Computed values

crystal  space group  case  functional  remark  result
ordered Ta₀.₅Nb₀.₅P  Imm2, No. 44  +1% uniaxial strain along [010], other dimensions held  DFT (PBEsol)  without LO-TO splitting  top zone-centre optical mode 397 1/cm
IrRu  P6̄m2, No. 187  -  DFT-LDA  -  ΔEf -0.02 eV atom⁻¹
ordered W₀.₅Mo₀.₅O₃  Amm2, No. 38  -  DFT (PBE)  without LO-TO splitting  top zone-centre optical mode 944 1/cm
MoSi₄C₅  P3m1, No. 156  +3% uniaxial strain along [0001]  WC  -  electronic DOS in a window of about ±0.2 eV centered on the Fermi energy 0.191 states/eV per atom
InSc₂Y₃N₆  P2/m, No. 10  -0.75% uniaxial strain along [100]  DFT (PBEsol)  -  a-axis lattice constant 5.702 Å; b-axis length 3.339 Å; c lattice constant 8.164 Å; crystallographic density Dx 5.934 g/cm3; average nearest-neighbour interatomic distance 2.316 Å; shortest bond length from Sc to its first coordination sphere 2.288 Å
CsS2O6  Fd-3m  -  DFT (r2SCAN)  -  V/N 11.0 A^3/atom
ZnSnO3  C2/m  -  DFT (PBE)  -  G_VRH 46.96 GPa; Young's modulus E in the Hill approximation 124.5 GPa; Poisson's ratio (Voigt–Reuss–Hill average) 0.325; longitudinal wave velocity of the polycrystalline aggregate 5.472 km s⁻¹; transverse acoustic velocity vT in polycrystalline form 2.786 km s⁻¹
Nb3V3Mn2  R3m  -  vdW-DF-cx  -  computed energy band gap 0.00 eV